DFT results

| Formula | Functional | Formation energy [eV per atom] | experiment |
|---|---|---|---|
| beta-tellurium trioxide | MACE-MPA-0 (machine-learned potential) | -1.01 | formation enthalpy -83.6 kcal/mol |